In4Se3 (space group Pnnm), gap: HSE06, wavelength: 589, thickness: 500 by an independent-particle absorption spectrum (r²SCAN+rVV10, shifted to HSE06's gap) → computed energy of the absorption threshold above the fundamental gap 0.03 eV, 589 nm refractive index 4.17, refractive-index anisotropy at 589 nm 0.559
Cd$_8$Te$_7$S (space group F$\bar{4}$3m, #216) by an independent-particle absorption spectrum (r²SCAN, shifted to HSE06's gap) → computed energy of the absorption threshold above the fundamental gap 0.03 eV
CaFe2O4-type strontium yttrate, gap: HSE06, wavelength: 589, thickness: 500 by an independent-particle absorption spectrum (r²SCAN, shifted to HSE06's gap) → computed energy of the absorption threshold above the fundamental gap 0.65 eV, 589 nm refractive index 1.93, refractive-index anisotropy at 589 nm 0.037
LiMgAlMo$_3$O$_{12}$ (space group P$\bar{1}$, #2) by an independent-particle absorption spectrum (r²SCAN, shifted to HSE06's gap) → computed energy of the absorption threshold above the fundamental gap 0.11 eV, refractive-index anisotropy at 589 nm 0.038, 589 nm refractive index 1.93
Al2SiTe (space group I-42d), gap: HSE06, wavelength: 589, thickness: 500 by an independent-particle absorption spectrum (r²SCAN, shifted to HSE06's gap) → computed energy of the absorption threshold above the fundamental gap 0.93 eV, 589 nm refractive index 3.52, refractive-index anisotropy at 589 nm 0.006
ZnBeTe2 (space group P-4m2) by an independent-particle absorption spectrum (r²SCAN+rVV10, shifted to HSE06's gap) → computed energy of the absorption threshold above the fundamental gap 0.54 eV, refractive-index anisotropy at 589 nm 0.017, 589 nm refractive index 2.88
β-tellurium(VI) oxide by an independent-particle absorption spectrum (r²SCAN, shifted to HSE06's gap) → computed energy of the absorption threshold above the fundamental gap 0.27 eV, refractive-index anisotropy at 589 nm 0.062, 589 nm refractive index 2.26
Nd$_6$NpO$_{12}$ (space group R$\bar{3}$, #148) by an independent-particle absorption spectrum (r²SCAN, shifted to HSE06's gap) (remark: 4f levels left out) → computed energy of the absorption threshold above the fundamental gap 0.38 eV
Na$_3$LiGa$_4$Si$_8$O$_{24}$ (space group P2, #3) by an independent-particle absorption spectrum (r²SCAN, shifted to HSE06's gap) → computed energy of the absorption threshold above the fundamental gap 0.21 eV, refractive-index anisotropy at 589 nm 0.009, 589 nm refractive index 1.67
rhombohedral perovskite lanthanum gallium oxide by an independent-particle absorption spectrum (r²SCAN, shifted to HSE06's gap) → computed energy of the absorption threshold above the fundamental gap 0.19 eV, refractive-index anisotropy at 589 nm 0.048, 589 nm refractive index 2.10
K$_2$HgGeTe$_4$ (space group I$\bar{4}$2m, #121) by an independent-particle absorption spectrum (r²SCAN, shifted to HSE06's gap) → computed energy of the absorption threshold above the fundamental gap 0.44 eV, refractive-index anisotropy at 589 nm 0.885, 589 nm refractive index 3.27
Ba2Fe2As4O11 (space group I4/mcm), gap: HSE06, wavelength: 589, thickness: 500 by an independent-particle absorption spectrum (r²SCAN+U, shifted to HSE06's gap) → computed energy of the absorption threshold above the fundamental gap 0.08 eV, 589 nm refractive index 2.00, refractive-index anisotropy at 589 nm 0.016